bare W(110) surface relative to amorphous Al₂O₃ with 7.2 OH nm⁻², initial uptake of WOCl4 with no inhibitor, precursor at 10 Pa | transition-state theory on r2SCAN+rVV10 (no better than guessing on published processes) (remark: this method missed its lab check on sticking probabilities; first steps on ideal surfaces, not a film's selectivity; one patch of a glass that a learned potential made; the slab has a lower form; this approach missed its lab check on selectivity; uptake on Al2O3 may be too high; uptake on W(110) may be too high) | log10 of the uptake rate ratio of W(110) to Al₂O₃ at 250 °C 0.0 | log10 of the uptake rate ratio of W(110) to Al₂O₃ at 400 °C 0.0 | log10 of the uptake rate ratio of W(110) to Al₂O₃ at 550 °C 0.0